Simulation summary

AlCrO6V2 (R3) by r2SCAN+U => m(Cr) -2.35 Bohr magnetons